* NH4ZrSnF7 (Pmna, #53): r2SCAN with spin–orbit coupling valence-band spin splitting 0.00 meV, valence-band spin-splitting coefficient α 0.00 eV Å, conduction-band spin splitting 0.00 meV, k-linear conduction-band spin-splitting coefficient 0.00 eV Å
* vacancy-ordered double perovskite Rb2TiCl6: r2SCAN with spin–orbit coupling valence-band spin splitting 0.00 meV, valence-band spin-splitting coefficient α 0.00 eV Å, conduction-band spin splitting 0.00 meV, k-linear conduction-band spin-splitting coefficient 0.00 eV Å
* Cs2LiCl3 (Cmcm, #63): r2SCAN with spin–orbit coupling valence-band spin splitting 0.00 meV, valence-band spin-splitting coefficient α 0.00 eV Å, conduction-band spin splitting 0.00 meV, k-linear conduction-band spin-splitting coefficient 0.00 eV Å
* Cu2In2SeS3 (C2, #5): r2SCAN with spin–orbit coupling valence-band spin splitting 1 meV, valence-band spin-splitting coefficient α 0.11 eV Å, conduction-band spin splitting 2 meV, k-linear conduction-band spin-splitting coefficient 0.33 eV Å
* RaIr4S8 (C2/m): r2SCAN with spin–orbit coupling valence-band spin splitting 0.00 meV, valence-band spin-splitting coefficient α 0.00 eV Å, conduction-band spin splitting 0.00 meV, k-linear conduction-band spin-splitting coefficient 0.00 eV Å
* KGaI2 (Cm, #8): r2SCAN with spin–orbit coupling valence-band spin splitting 16 meV, valence-band spin-splitting coefficient α 0.36 eV Å, conduction-band spin splitting 0.00 meV, k-linear conduction-band spin-splitting coefficient 0.14 eV Å
* BaGe2F6 (C2/c, #15): r2SCAN with spin–orbit coupling valence-band spin splitting 0.00 meV, valence-band spin-splitting coefficient α 0.00 eV Å, conduction-band spin splitting 0.00 meV, k-linear conduction-band spin-splitting coefficient 0.00 eV Å
* CsPaB2O6 (Pmn21, #31): r2SCAN with spin–orbit coupling valence-band spin splitting 0.00 meV, valence-band spin-splitting coefficient α 0.14 eV Å, conduction-band spin splitting 0.00 meV, k-linear conduction-band spin-splitting coefficient 0.06 eV Å
* Na2HgSe2 (I4/mmm, #139): r2SCAN with spin–orbit coupling valence-band spin splitting 0.00 meV, valence-band spin-splitting coefficient α 0.00 eV Å, conduction-band spin splitting 0.00 meV, k-linear conduction-band spin-splitting coefficient 0.00 eV Å
* C10H6B2N4F4 (C2/m, #12): r2SCAN with spin–orbit coupling valence-band spin splitting 0.00 meV, valence-band spin-splitting coefficient α 0.00 eV Å, conduction-band spin splitting 0.00 meV, k-linear conduction-band spin-splitting coefficient 0.00 eV Å
* C6H22N2O6P2 (P21/c, #14): r2SCAN with spin–orbit coupling valence-band spin splitting 0.00 meV, valence-band spin-splitting coefficient α 0.00 eV Å, conduction-band spin splitting 0.00 meV, k-linear conduction-band spin-splitting coefficient 0.00 eV Å
* CuScW2O8 (C2/c, #15): r2SCAN with spin–orbit coupling valence-band spin splitting 0.00 meV, valence-band spin-splitting coefficient α 0.00 eV Å, conduction-band spin splitting 0.00 meV, k-linear conduction-band spin-splitting coefficient 0.00 eV Å
* Fr3MgH5 (I4/mcm, #140): r2SCAN with spin–orbit coupling valence-band spin splitting 0.00 meV, valence-band spin-splitting coefficient α 0.00 eV Å, conduction-band spin splitting 0.00 meV, k-linear conduction-band spin-splitting coefficient 0.00 eV Å
* Al2Sn(BO3)2F2 (I41/amd, #141): r2SCAN with spin–orbit coupling valence-band spin splitting 0.00 meV, valence-band spin-splitting coefficient α 0.00 eV Å, conduction-band spin splitting 0.00 meV, k-linear conduction-band spin-splitting coefficient 0.00 eV Å
* CdCrO4 (C2/m, #12): r2SCAN with spin–orbit coupling valence-band spin splitting 0.00 meV, valence-band spin-splitting coefficient α 0.00 eV Å, conduction-band spin splitting 0.00 meV, k-linear conduction-band spin-splitting coefficient 0.00 eV Å
* CsYSe2 (P63/mmc): r2SCAN with spin–orbit coupling valence-band spin splitting 0.00 meV, valence-band spin-splitting coefficient α 0.00 eV Å, conduction-band spin splitting 0.00 meV, k-linear conduction-band spin-splitting coefficient 0.00 eV Å
* TlGaP2S7 (C2, #5): r2SCAN with spin–orbit coupling valence-band spin splitting 5 meV, conduction-band spin splitting 10 meV, k-linear conduction-band spin-splitting coefficient 0.17 eV Å
* CsCu3Sc2S5 (Cmcm): r2SCAN with spin–orbit coupling valence-band spin splitting 0.00 meV, valence-band spin-splitting coefficient α 0.00 eV Å, conduction-band spin splitting 0.00 meV, k-linear conduction-band spin-splitting coefficient 0.00 eV Å
* Ba8RhAs3Cl4 (R-3m, #166): r2SCAN with spin–orbit coupling valence-band spin splitting 0.00 meV, valence-band spin-splitting coefficient α 0.00 eV Å, conduction-band spin splitting 0.00 meV, k-linear conduction-band spin-splitting coefficient 0.00 eV Å
* LaZn3As3 (Pnma, #62): r2SCAN with spin–orbit coupling valence-band spin splitting 0.00 meV, valence-band spin-splitting coefficient α 0.00 eV Å, conduction-band spin splitting 0.00 meV, k-linear conduction-band spin-splitting coefficient 0.00 eV Å
* P2TeSe6 (R3): r2SCAN with spin–orbit coupling valence-band spin splitting 70 meV, conduction-band spin splitting 270 meV
* RbZn2(HPO4)(PO4) (P-1, #2): r2SCAN with spin–orbit coupling valence-band spin splitting 0.00 meV, valence-band spin-splitting coefficient α 0.00 eV Å, conduction-band spin splitting 0.00 meV, k-linear conduction-band spin-splitting coefficient 0.00 eV Å
* NbVCo2Si2 (Pm, #6): r2SCAN with spin–orbit coupling valence-band spin splitting 0.00 meV, conduction-band spin splitting 0.00 meV
* Cs2AsTe3 (P21/c): r2SCAN with spin–orbit coupling valence-band spin splitting 0.00 meV, valence-band spin-splitting coefficient α 0.00 eV Å, conduction-band spin splitting 0.00 meV, k-linear conduction-band spin-splitting coefficient 0.00 eV Å
* C18H14N2O4 (P-1, #2): r2SCAN with spin–orbit coupling valence-band spin splitting 0.00 meV, valence-band spin-splitting coefficient α 0.00 eV Å, conduction-band spin splitting 0.00 meV, k-linear conduction-band spin-splitting coefficient 0.00 eV Å
* C17H12O4 (P-1, #2): r2SCAN with spin–orbit coupling valence-band spin splitting 0.00 meV, valence-band spin-splitting coefficient α 0.00 eV Å, conduction-band spin splitting 0.00 meV, k-linear conduction-band spin-splitting coefficient 0.00 eV Å
* C13H16Ru (P-1, #2): r2SCAN with spin–orbit coupling valence-band spin splitting 0.00 meV, valence-band spin-splitting coefficient α 0.00 eV Å, conduction-band spin splitting 0.00 meV, k-linear conduction-band spin-splitting coefficient 0.00 eV Å
* Rb2KInCl4 (P2/m, #10): r2SCAN with spin–orbit coupling valence-band spin splitting 0.00 meV, valence-band spin-splitting coefficient α 0.00 eV Å, conduction-band spin splitting 0.00 meV, k-linear conduction-band spin-splitting coefficient 0.00 eV Å
* Ba2CeBe2P4 (C2/m, #12): r2SCAN with spin–orbit coupling valence-band spin splitting 0.00 meV, valence-band spin-splitting coefficient α 0.00 eV Å, conduction-band spin splitting 0.00 meV, k-linear conduction-band spin-splitting coefficient 0.00 eV Å
* RbK2Ag3Bi2 (R-3m, #166): r2SCAN with spin–orbit coupling valence-band spin splitting 0.00 meV, valence-band spin-splitting coefficient α 0.00 eV Å, conduction-band spin splitting 0.00 meV, k-linear conduction-band spin-splitting coefficient 0.00 eV Å
* BiICl2 (C2/m, #12): r2SCAN with spin–orbit coupling valence-band spin splitting 0.00 meV, valence-band spin-splitting coefficient α 0.00 eV Å, conduction-band spin splitting 0.00 meV, k-linear conduction-band spin-splitting coefficient 0.00 eV Å
* LiSb(BO3)2 (P21/c, #14): r2SCAN with spin–orbit coupling valence-band spin splitting 0.00 meV, valence-band spin-splitting coefficient α 0.00 eV Å, conduction-band spin splitting 0.00 meV, k-linear conduction-band spin-splitting coefficient 0.00 eV Å